Computed values

rVV10 run on Ti2Sn3S4Se6 [Cm], 2D sheet, 1L nanosheet finished: theoretical smallest valence-to-conduction band gap at the same k-point = 0.601 eV
GLLB-SC run on Mg2CdS3 [Fdd2] finished: theoretical smallest valence-to-conduction band gap at the same k-point = 4.597 eV
r2SCAN+rVV10 run on ZnTe(11-20) surface [P6_422], 11.4 Å thin film finished: theoretical smallest valence-to-conduction band gap at the same k-point = 0.729 eV [experiment: bulk ZnTe (cubic, F-43m): band gap 2.26 eV (300 K)]
MS-PBEl run on Mg3Bi2(0001) surface [R-3c], 17.2 Å thin film finished: theoretical smallest valence-to-conduction band gap at the same k-point = 0.384 eV
HSE12 run on NaAlP2Se6 [C2], sheet, 3 layers (remark: doubtful: differences from other cells or methods may come from unequal k-meshes, smearings or other settings) finished: theoretical smallest valence-to-conduction band gap at the same k-point = 3.441 eV
HSE06 hybrid DFT run on Sr2OsH6(110) surface [Fm-3m], 10.7 Å thin film finished: theoretical smallest valence-to-conduction band gap at the same k-point = 2.653 eV
r2SCAN meta-GGA run on Li4SeO5(001) surface [C2/c], 7.8 Å thin film finished: theoretical smallest valence-to-conduction band gap at the same k-point = 3.626 eV
HISS run on LiH2N [C2/c], 2D sheet, 1L nanosheet finished: theoretical smallest valence-to-conduction band gap at the same k-point = 4.788 eV, directionally averaged hole effective mass (harmonic mean) = 1.119 m₀
HSEsol+SOC run on cubic double perovskite Cs2KInCl6(110) surface, 15.4 Å thin film finished: theoretical smallest valence-to-conduction band gap at the same k-point = 4.753 eV
HSE06 hybrid DFT run on RbNaTlBi [R3m], (11-20) surface, 5.3 Å film finished: theoretical smallest valence-to-conduction band gap at the same k-point = 1.149 eV
HSE06 hybrid DFT run on Zn3Se2Te [Cc] finished: theoretical smallest valence-to-conduction band gap at the same k-point = 2.127 eV, directionally averaged hole effective mass (harmonic mean) = 0.323 m₀
HISS run on 2H-YCuO2 [P63/mmc], (11-20) surface, 5.3 Å film finished: theoretical smallest valence-to-conduction band gap at the same k-point = 3.710 eV
rev-vdW-DF2 run on HfSnSe4 [P2_1/m], 2D sheet, 1L nanosheet finished: theoretical smallest valence-to-conduction band gap at the same k-point = 1.058 eV
HSEsol run on CsAcS2 [R-3m] finished: theoretical smallest valence-to-conduction band gap at the same k-point = 3.608 eV
HSE03 run on KScSeTe [R3m] finished: theoretical smallest valence-to-conduction band gap at the same k-point = 2.195 eV, directionally averaged hole effective mass (harmonic mean) = 0.347 m₀
HSE12 run on Sr4GaBi(001) surface [C2/c], 12.3 Å thin film finished: theoretical smallest valence-to-conduction band gap at the same k-point = 0.365 eV